First-principles data

According to LAK, CsNa₂Au₃S₃ (No. 51) has a calculated minimum direct gap minus fundamental gap with the LAK functional of 0.02 eV.

At the PBE level, BaPtGe (P213) shows a theoretical density of 8.41 g/cm^3, a signed distance to the hull of all other phases (positive above) of -180 meV/atom, a cohesive energy Ec of 4.63 eV/atom and a N(EF) of 0.223 per eV per atom.

According to PBE, CaAuSi (Imm2) has an E_form of -0.69 eV/atom.

At the r2SCAN level, NH₄Se₂Br₃ (No. 5) shows an E_form of -0.36 eV/atom.

At the r2SCAN level, TlGd₄O₄Br (No. 131) shows a theoretical density of 8.14 g/cm^3, a signed distance to the hull of all other phases (positive above) of 65 meV/atom, a cohesive energy Ec of 5.94 eV/atom and a N(EF) of 0.21 per eV per atom.

At the PBE level, Y₄Cu₇Be₂Si₇ (No. 99) shows a modulus of elasticity in shear of 63 GPa and a Young's modulus of elasticity of 159 GPa.

At the r2SCAN level, CaPbLu₂O₅ (No. 63) shows a r2SCAN electronic dielectric constant of 4.72.

According to r2SCAN, Ca3V2O8 (R-3m) has a net magnetic moment μ of 0.00 μB per atom.